With rVV10, we obtain for ordered TiS0.25Se1.75 (P3m1) an elastic constant C33 of 43.43 GPa, an elastic constant C44 of 13.19 GPa and a Poisson's ratio (Hill average) of 0.251. With GGA-PBEsol, we obtain for chalcopyrite cadmium tin phosphide an elastic constant C33 of 89.38 GPa, an elastic constant C44 of 41.02 GPa, a Poisson's ratio (Hill average) of 0.299, a longitudinal speed of sound in a polycrystal of 4.657 km/s, a transverse speed of sound in a polycrystal of 2.495 km/s and an elastic Debye temperature of 283.3 K. Measurements on it find a Debye temperature of 264 K (chalcopyrite). Calculations on Mg3Se2Te (I-4m2) with GGA-PBEsol yield an elastic constant C33 of 51.20 GPa, an elastic constant C44 of 19.34 GPa, a Poisson's ratio (Hill average) of 0.359, a longitudinal speed of sound in a polycrystal of 4.204 km/s, a transverse speed of sound in a polycrystal of 1.971 km/s and an elastic Debye temperature of 216.5 K. Calculations on Zr3CuPd2Al3 (P-62m) with GGA-PBEsol yield an elastic constant C33 of 146.5 GPa, an elastic constant C44 of 90.09 GPa, a Poisson's ratio (Hill average) of 0.344, a longitudinal speed of sound in a polycrystal of 5.508 km/s, a transverse speed of sound in a polycrystal of 2.686 km/s and an elastic Debye temperature of 349.5 K. With GGA-PBEsol, we obtain for LiLaNI (R3m) an elastic constant C33 of 64.91 GPa, an elastic constant C44 of 9.84 GPa, a Poisson's ratio (Hill average) of 0.345, a longitudinal speed of sound in a polycrystal of 3.638 km/s, a transverse speed of sound in a polycrystal of 1.771 km/s and an elastic Debye temperature of 208.2 K. Calculations on MgCaRh2Ge2 (P4mm) with GGA-PBEsol yield an elastic constant C33 of 92.83 GPa, an elastic constant C44 of 28.70 GPa, a Drude plasma energy (mean over directions) of 3.677 eV, a Drude plasma energy (in the basal plane) of 3.679 eV, a Drude plasma energy (along c) of 3.673 eV and a resistivity times mean free path, ρλ (mean over directions) of 18.20 10⁻¹⁶ Ω m². With GGA-PBEsol, we obtain for BaBePH (P3m1) an elastic constant C33 of 110.8 GPa, an elastic constant C44 of 55.43 GPa, a Poisson's ratio (Hill average) of 0.200, a longitudinal speed of sound in a polycrystal of 5.378 km/s, a transverse speed of sound in a polycrystal of 3.292 km/s and an elastic Debye temperature of 423.1 K. Calculations on Sc2TiGaC (P4/mmm) with HISS yield an elastic constant C33 of 332.0 GPa, an elastic constant C44 of 108.2 GPa, a Poisson's ratio (Hill average) of 0.170, a longitudinal speed of sound in a polycrystal of 7.929 km/s, a transverse speed of sound in a polycrystal of 5.002 km/s and an elastic Debye temperature of 646.6 K. Calculations on CsZnP (P63/mmc) with LDA yield an elastic constant C33 of 71.82 GPa, an elastic constant C44 of 18.45 GPa, a Poisson's ratio (Hill average) of 0.232, a longitudinal speed of sound in a polycrystal of 4.105 km/s, a transverse speed of sound in a polycrystal of 2.425 km/s and an elastic Debye temperature of 269.0 K. With GGA-PBEsol, we obtain for Mg2SiTe4 (I-42m) an elastic constant C33 of 24.19 GPa, an elastic constant C44 of 14.45 GPa, a Poisson's ratio (Hill average) of 0.333, a longitudinal speed of sound in a polycrystal of 2.868 km/s, a transverse speed of sound in a polycrystal of 1.434 km/s and an elastic Debye temperature of 148.5 K. With rVV10, we obtain for Ti2PtS2Se4 (P3m1) an elastic constant C33 of 40.13 GPa, an elastic constant C44 of 15.02 GPa and a Poisson's ratio (Hill average) of 0.253. Calculations on CdBeZn2O4 (I-42m) with PBE0 yield an elastic constant C33 of 152.2 GPa, an elastic constant C44 of 84.18 GPa, a Poisson's ratio (Hill average) of 0.338, a longitudinal speed of sound in a polycrystal of 6.125 km/s, a transverse speed of sound in a polycrystal of 3.032 km/s and an elastic Debye temperature of 453.7 K. Calculations on SrHfAu2Ga2 (P-6m2) with GGA-PBEsol yield an elastic constant C33 of 115.3 GPa, an elastic constant C44 of 33.10 GPa, a Drude plasma energy (mean over directions) of 3.685 eV, a Drude plasma energy (in the basal plane) of 4.012 eV, a Drude plasma energy (along c) of 2.926 eV and a resistivity times mean free path, ρλ (mean over directions) of 23.77 10⁻¹⁶ Ω m². With GGA-PBEsol, we obtain for Ti6BSb2 (P-62m) an elastic constant C33 of 203.6 GPa, an elastic constant C44 of 93.64 GPa, a Poisson's ratio (Hill average) of 0.249, a longitudinal speed of sound in a polycrystal of 6.312 km/s, a transverse speed of sound in a polycrystal of 3.647 km/s and an elastic Debye temperature of 476.2 K. With GGA-PBEsol, we obtain for Pt2Cu2Al (I4/mmm) an elastic constant C33 of 208.6 GPa, an elastic constant C44 of 108.4 GPa, a Poisson's ratio (Hill average) of 0.349, a longitudinal speed of sound in a polycrystal of 4.624 km/s, a transverse speed of sound in a polycrystal of 2.226 km/s and an elastic Debye temperature of 315.5 K. With GGA-PBEsol, we obtain for MgNi2AuN (P4/mmm) an elastic constant C33 of 248.5 GPa, an elastic constant C44 of 45.96 GPa, a Drude plasma energy (mean over directions) of 3.760 eV, a Drude plasma energy (in the basal plane) of 3.580 eV, a Drude plasma energy (along c) of 4.095 eV and a resistivity times mean free path, ρλ (mean over directions) of 11.53 10⁻¹⁶ Ω m². With GGA-PBEsol, we obtain for HgCu (P-6m2) an elastic constant C33 of 175.6 GPa, an elastic constant C44 of 52.11 GPa, a Poisson's ratio (Hill average) of 0.380, a longitudinal speed of sound in a polycrystal of 3.236 km/s, a transverse speed of sound in a polycrystal of 1.423 km/s and an elastic Debye temperature of 188.1 K. Calculations on TiV3C2P2 (P3m1) with GGA-PBEsol yield an elastic constant C33 of 412.6 GPa, an elastic constant C44 of 226.5 GPa, a Poisson's ratio (Hill average) of 0.220, a longitudinal speed of sound in a polycrystal of 9.123 km/s, a transverse speed of sound in a polycrystal of 5.464 km/s and an elastic Debye temperature of 806.8 K. With HSE, we obtain for Zr3VP4 (P3m1) an elastic constant C33 of 282.9 GPa, an elastic constant C44 of 137.6 GPa, a Poisson's ratio (Hill average) of 0.246, a longitudinal speed of sound in a polycrystal of 7.125 km/s, a transverse speed of sound in a polycrystal of 4.134 km/s and an elastic Debye temperature of 530.3 K. Calculations on Y3SbTe2 (P-3m1) with GGA-PBEsol yield an elastic constant C33 of 87.63 GPa, an elastic constant C44 of 56.46 GPa, a Drude plasma energy (mean over directions) of 4.899 eV, a Drude plasma energy (in the basal plane) of 4.959 eV, a Drude plasma energy (along c) of 4.776 eV and a resistivity times mean free path, ρλ (mean over directions) of 15.31 10⁻¹⁶ Ω m². Calculations on ordered AgGa0.5In0.5S2 (I-4) with r²SCAN yield an elastic constant C33 of 74.03 GPa, an elastic constant C44 of 21.85 GPa, a Poisson's ratio (Hill average) of 0.377, a longitudinal speed of sound in a polycrystal of 4.253 km/s, a transverse speed of sound in a polycrystal of 1.890 km/s and an elastic Debye temperature of 223.2 K. Calculations on Al2S2Se (I41md) with GGA-PBEsol yield an elastic constant C33 of 49.71 GPa, an elastic constant C44 of 21.25 GPa, a Poisson's ratio (Hill average) of 0.225, a longitudinal speed of sound in a polycrystal of 4.494 km/s, a transverse speed of sound in a polycrystal of 2.677 km/s and an elastic Debye temperature of 306.1 K. With rVV10, we obtain for Hf3Te5Se (R3) an elastic constant C33 of 38.40 GPa, an elastic constant C44 of 12.60 GPa and a Poisson's ratio (Hill average) of 0.225. Calculations on Y3Pd2Zn (P4/mmm) with GGA-PBEsol yield an elastic constant C33 of 127.6 GPa, an elastic constant C44 of 36.19 GPa, a Drude plasma energy (mean over directions) of 4.359 eV, a Drude plasma energy (in the basal plane) of 4.878 eV, a Drude plasma energy (along c) of 3.066 eV and a resistivity times mean free path, ρλ (mean over directions) of 12.75 10⁻¹⁶ Ω m². With GGA-PBEsol, we obtain for KAlSi (P-6m2) an elastic constant C33 of 42.98 GPa, an elastic constant C44 of 11.68 GPa, a Poisson's ratio (Hill average) of 0.224, a longitudinal speed of sound in a polycrystal of 5.918 km/s, a transverse speed of sound in a polycrystal of 3.530 km/s and an elastic Debye temperature of 383.5 K. With GGA-PBEsol, we obtain for CsSr2O6I (R-3) an elastic constant C33 of 91.38 GPa, an elastic constant C44 of 23.25 GPa, a Poisson's ratio (Hill average) of 0.296, a longitudinal speed of sound in a polycrystal of 4.221 km/s, a transverse speed of sound in a polycrystal of 2.273 km/s and an elastic Debye temperature of 290.3 K. With GGA-PBEsol, we obtain for CsAg2ScP2O8 (P-3m1) an elastic constant C33 of 91.59 GPa, an elastic constant C44 of 44.55 GPa, a Poisson's ratio (Hill average) of 0.304, a longitudinal speed of sound in a polycrystal of 5.116 km/s, a transverse speed of sound in a polycrystal of 2.714 km/s and an elastic Debye temperature of 378.8 K. With vdW-DF2, we obtain for PbAg2Se2 (P-3m1) an elastic constant C33 of 63.45 GPa, an elastic constant C44 of 12.09 GPa, a Poisson's ratio (Hill average) of 0.361, a longitudinal speed of sound in a polycrystal of 2.912 km/s, a transverse speed of sound in a polycrystal of 1.356 km/s and an elastic Debye temperature of 149.6 K. With GGA-PBEsol, we obtain for V2WMo2 (R-3m) an elastic constant C33 of 360.9 GPa, an elastic constant C44 of 121.9 GPa, a Drude plasma energy (mean over directions) of 6.483 eV, a Drude plasma energy (in the basal plane) of 6.606 eV, a Drude plasma energy (along c) of 6.230 eV and a resistivity times mean free path, ρλ (mean over directions) of 7.577 10⁻¹⁶ Ω m². With r²SCAN, we obtain for Lu4SnC2P (P-6m2) an elastic constant C33 of 200.3 GPa, an elastic constant C44 of 63.26 GPa, a Poisson's ratio (Hill average) of 0.233, a longitudinal speed of sound in a polycrystal of 4.287 km/s, a transverse speed of sound in a polycrystal of 2.529 km/s and an elastic Debye temperature of 311.1 K. With GGA-PBEsol, we obtain for K2BiO3F (I4mm) an elastic constant C33 of 83.08 GPa, an elastic constant C44 of 17.09 GPa, a Poisson's ratio (Hill average) of 0.290, a longitudinal speed of sound in a polycrystal of 4.336 km/s, a transverse speed of sound in a polycrystal of 2.356 km/s and an elastic Debye temperature of 305.8 K. With GGA-PBEsol, we obtain for BaAuSn (P63/mmc) an elastic constant C33 of 47.22 GPa, an elastic constant C44 of 16.75 GPa, a Drude plasma energy (mean over directions) of 3.924 eV, a Drude plasma energy (in the basal plane) of 4.642 eV, a Drude plasma energy (along c) of 1.759 eV and a resistivity times mean free path, ρλ (mean over directions) of 15.29 10⁻¹⁶ Ω m².